Simulation summary

compound, case, theory, remark, result
a-SiO2 with a surface OH coverage of 4.1 per nm², "reaction O-H* + Si(OH)(OtBu)3 → O-Si(OtBu)3* + H2O (Si(OH)(OtBu)3 = tris(tert-butoxy)(hydroxy)silane), 1.45 nm² surface unit cell", ωB97M-V//r2SCAN+rVV10, r2SCAN+rVV10 missed its lab check on barriers; one patch of a glass that a learned potential made; the slab has a lower form, activation barrier from the adsorbed state 1.69 eV; saddle-point energy relative to the isolated reactants 0.13 eV
"otherwise H-covered Si(001)-2×1, calculated in a cell of four dimers", "reaction Cl* + H* → HCl(g) (recombinative desorption) at the two atoms of one dimer (Si-Cl and Si-H), surface cell area 1.18 nm²", HSE06-D3(BJ)//r2SCAN+rVV10, r2SCAN+rVV10 missed its lab check on barriers; no saddle was found, forward activation energy 3.02 eV